compound & symmetry & method & result \\
\hline
Rb$_{4}$RaCl$_{6}$ & Cmcm, No. 63 & r2SCAN+rVV10 & energy above hull 45 meV/atom; cohesive energy 3.60 eV/atom; density 3.37 g/cm³; formation energy with spin-orbit coupling -2.425 eV/atom \\
HgC$_{12}$N$_{6}$H$_{8}$Cl$_{2}$ & P$\bar{1}$, No. 2 & r2SCAN+rVV10 & elastic constant (C44) 8.1 GPa; elastic constant (C55) 11.3 GPa; elastic constant (C66) 5.9 GPa; elastic constant (C14) -0.2 GPa; elastic constant (C15) -11.7 GPa; elastic constant (C16) 4.9 GPa \\
CuCoF$_{6}$ & P$\bar{1}$, No. 2 & r2SCAN+U & bulk over shear modulus 0.96; longitudinal sound speed 4.76 km/s; transverse sound speed 3.15 km/s; mean sound speed 3.44 km/s; Debye temperature 454 K; minimum lattice thermal conductivity 1.2 W/(m K) \\
Ba$_{4}$As$_{2}$ICl & P2/m, No. 10 & r2SCAN+rVV10 shifted to the HSE06 gap & refractive index at long wavelengths 2.38; electronic permittivity 5.66; refractive index at 589 nm 2.73; birefringence at long wavelengths 0.021; birefringence at 589 nm 0.019; onset of direct absorption at 1 per μm 1.76 eV \\
Pb$_{2}$ZnO$_{2}$Cl$_{2}$ & C2/m, No. 12 & r2SCAN+rVV10 & energy above hull 6 meV/atom; cohesive energy 3.81 eV/atom; density 7.00 g/cm³; formation energy with spin-orbit coupling -1.418 eV/atom \\
Ba$_{2}$CaTe$_{3}$ & Fddd, No. 70 & r2SCAN+rVV10 & electrons per atom (filled shells, Ba 5p) 6.0; band centre from the valence band top (filled shells, Ba 5p) -12.64 eV; electrons per atom (filled shells, Te 5s) 1.9; band centre from the valence band top (filled shells, Te 5s) -9.52 eV; electrons per atom (filled shells, Te 5p) 5.4; band centre from the valence band top (filled shells, Te 5p) -1.18 eV \\
Cu2CdGeTe2S2 & C2 & r²SCAN & shear modulus 25.6 GPa; Young's modulus 67.5 GPa; Poisson ratio 0.32; density 5.48 g/cm³; hydrostatic bulk modulus 62.3 GPa; universal anisotropy index 0.85 \\
Ba$_{2}$SrAu$_{2}$ & P4/mbm, No. 127 & r²SCAN & interband ε2 (0.5 eV) 51; interband ε2 (0.75 eV) 44; interband ε2 (1 eV) 40; interband ε2 (1.25 eV) 26; interband ε2 (1.5 eV) 17; interband ε2 (2 eV) 9.0 \\